When NaSb in P21/c is calculated with HSE06 with spin–orbit coupling, the intrinsic Seebeck coefficient at 600 K with DOS scattering is -654 μV K⁻¹ and the intrinsic Seebeck coefficient at 900 K with DOS scattering is -434 μV K⁻¹.
When rhombohedral MnSnTe2 in R-3m, #166 (300 K) is calculated with r²SCAN+rVV10 (remark: metallic, and in good metals electrons carry most of the heat; the lattice part leaves out scattering by electrons, so may be too high), the phonon thermal conductivity is 1.7 W/m-K, the κL (isotopically pure) is 1.7 W/m-K, the lattice thermal conductivity κL for 100 nm grains is 1.5 W/m-K, the lattice thermal diffusivity is 1.2 mm²/s, the isochoric heat capacity Cv is 1.45 MJ/(m³ K) and the heat-capacity-weighted anharmonic linewidth (% of frequency) is 4.1.
We ran DFT (r2SCAN) on orthorhombic AlTaO4 in Pbcn, #60 and found that its Al root mean square displacement (1D RMSD) at 0 K is 0.042 angstrom, its Ta root mean square displacement (1D RMSD) at 0 K is 0.026 angstrom and its O root mean square displacement (1D RMSD) at 0 K is 0.050 angstrom.
We ran DFT (r2SCAN) on monoclinic BiMgVO5 in P2_1/c, #14 and found that its valence-band Fröhlich constant is 6.99 and its mean longitudinal optical phonon energy is 55 meV.
When monoclinic MnRh2Te2Se2 in C2/m, #12 (300 K) is calculated with DFT (r2SCAN), the phonon frequency at which cumulative κ_lat reaches 50% of the total is 52 cm⁻¹ and the phonon frequency at which cumulative κ_lat reaches 90% of the total is 110 cm⁻¹.
We ran DFT (r2SCAN) on cubic TiMnIrSi in F-43m, #216 (remark: signs depend on the cell's orientation) and found that its piezoelectric coefficient d14 is -5.2 pC/N.
When VAs2O7 in P21 is calculated with r²SCAN+U and HSE06, the single-crystal elastic constant C46 is -21.2 GPa.
When Ba3MgTa2O9 in P-3m1 is calculated with DFT (r2SCAN), the frequency-pressure slope of the highest phonon mode is 6.3 cm-1/GPa, the Grüneisen parameter of the highest-frequency mode is 1.14, the minimum Grüneisen coefficient of vibrational modes with wavenumbers of at least 50 cm-1 is 0.45 and the bulk modulus (K) is 146 GPa.
We ran r²SCAN+rVV10 on orthorhombic K2CuBr3 in Pnma, #62 and found that its formation energy from the elements is -1.43 eV/atom.
We ran DFT (r2SCAN) on Cu2ZnSiSe2S2 in C2 (remark: signs depend on the cell's orientation) and found that its clamped-ion electro-optic coefficient r63 is 0.51 pm/V, its clamped-ion electro-optic coefficient r52 is 0.52 pm/V, its clamped-ion electro-optic coefficient r32 is 0.41 pm/V, its clamped-ion electro-optic coefficient r12 is -0.43 pm/V, its clamped-ion electro-optic coefficient r43 is 0.43 pm/V and its clamped-ion electro-optic coefficient r61 is -0.43 pm/V.
We ran r²SCAN with spin–orbit coupling on electrons in Y2O2(CN2) in P-3m1 and found that its S (600 K, doping 1e+18 cm⁻³) is -578 μV K⁻¹, its S (600 K, doping 1e+19 cm⁻³) is -381 μV K⁻¹, its S (600 K, doping 1e+20 cm⁻³) is -200 μV K⁻¹ and its S (600 K, doping 1e+21 cm⁻³) is -97 μV K⁻¹.
When triclinic BaGeB2Se6 in P1, #1 (600 K) is calculated with DFT (r2SCAN), the phonon thermal conductivity is 0.99 W/m-K, the κL (isotopically pure) is 1.0 W/m-K, the lattice thermal conductivity κL for 100 nm grains is 0.81 W/m-K, the lattice thermal diffusivity is 0.58 mm²/s, the isochoric heat capacity Cv is 1.71 MJ/(m³ K) and the heat-capacity-weighted anharmonic linewidth (% of frequency) is 2.9.
We ran DFT (r2SCAN) on trigonal Cs2NbF6 in P-3m1, #164 and found that its highest lattice vibrational frequency is 587 cm⁻¹, its highest longitudinal-optic mode frequency at the Brillouin zone centre is 587 cm⁻¹, its first moment of the normalized phonon density of states is 202 cm⁻¹, its θD (from mean phonon frequency) is 387 K, its widest phononic band gap is 91 cm⁻¹ and its zero-point vibrational energy (ZPVE) is 37.5 meV atom⁻¹.
We ran DFT (r2SCAN) on monoclinic Na2ZnGeO4 in Pc, #7 and found that its wavenumber ν̃ of the most intense IR line is 710 cm⁻¹, its intensity of the strongest infrared line is 518 km/mol, its combined IR intensity of all vibrational modes is 3336 km/mol and its frequency of the highest polar LO mode is 796 cm⁻¹.
We ran DFT (r2SCAN) on hexagonal Pr(OH)3 in P6_3/m, #176 and found that its nearest-neighbour O–H distance is 0.96 angstrom and its nearest-neighbour Pr–O distance is 2.53 angstrom.
We ran DFT (r2SCAN) on YNiSb in F-43m and found that its yttrium phonon band centre is 162 cm⁻¹, its nickel phonon band centre is 155 cm⁻¹ and its antimony phonon band centre is 135 cm⁻¹.
We ran r²SCAN+rVV10 on monoclinic Sr6Te3Se2S in C2/m, #12 (600 K) and found that its Λ_median of heat-carrying phonons is 18 nm, its median vg (heat carriers) is 2.0 km/s and its median relaxation time τ of the heat carriers is 8.1 ps.
We ran r²SCAN with spin–orbit coupling on electron carriers in tetragonal Nd2BiN in P4/nmm, #129 (remark: The undoped crystal's own electrons and holes change the coefficient by 10 μV/K or more up to 10²⁰ per cm³ at 300 K, up to 10²⁰ at 600 K and up to 10²¹ at 900 K, and the second set's often at heavier doping and lower temperature too. Those values, of which some even have their sign reversed, hang on the overlap, and on giving electrons and holes the same relaxation time. r2SCAN can close a real gap. In the DFT code and without spin-orbit coupling, HSE06 gives these bands no gap) and found that its S (300 K, doping 1e+18 cm⁻³) is 10 μV K⁻¹, its S (300 K, doping 1e+19 cm⁻³) is 10 μV K⁻¹, its S (300 K, doping 1e+20 cm⁻³) is 7 μV K⁻¹ and its S (300 K, doping 1e+21 cm⁻³) is -27 μV K⁻¹.
When monoclinic Ge4Te3S in P2/c, #13 is calculated with r²SCAN and r²SCAN+rVV10 (remark: has imaginary modes), the optical permittivity ε_opt is 43.2, the refraction index is 6.57, the double refraction is 2.015, the reflectance R (hν < Eg) is 0.542, the electronic contribution to the polarizability is 45.8 Å³ per formula unit and the frequency of the highest polar LO mode is 259 cm⁻¹.
When LaIrGe3 in I4mm is calculated with DFT (r2SCAN), the resistivity ρ at 300 K is 26.0 micro-ohm cm.
When tetragonal ZrTe4 in P4/mcc, #124 is calculated with PBEsol with spin–orbit coupling, the TCR at 300 K is 0.35 % per K, the resistivity ρ at T = 77 K is 13 micro-ohm cm, the lowest 8 nm nanowire resistivity among the three axes at 300 K is 87 micro-ohm cm, the current-weighted MFP at 300 K is 7.9 nm, the transport relaxation time τtr (Drude model, 300 K) is 14 fs and the electronic part of the thermal conductivity at 300 K derived from the electrical resistivity via the W–F law is 11 W/m-K.
When rhombohedral Cu3Mg2SbO6 in R-3c, #167 (300 K) is calculated with DFT (r2SCAN), the a-axis lattice thermal conductivity is 14 W/m-K, the κph ∥ b is 14 W/m-K and the c-axis lattice thermal conductivity is 17 W/m-K.
We ran r²SCAN+U on monoclinic Ba2YFeO5 in P2_1/c, #14 and found that its barium phonon band centre is 97 cm⁻¹, its yttrium phonon band centre is 195 cm⁻¹, its iron phonon band centre is 282 cm⁻¹ and its oxygen phonon band centre is 350 cm⁻¹.
When Nb3S4 in P63/m (at 300 K) is calculated with DFT (r2SCAN), the median group velocity of heat-carrying phonons along the direction of highest thermal conductivity is 2.2 km/s and the median phonon scattering time for heat-carrying modes in the direction of best heat conduction is 13 ps.